Simulation summary

In3AuSn (Cm) by PET-OMat-S (machine-learned potential) (remark: doubtful) => bulk modulus B 36 GPa
Sn8STe7 (Pmmm) by PET-OMAD-S (machine-learned potential) => bulk modulus B 50 GPa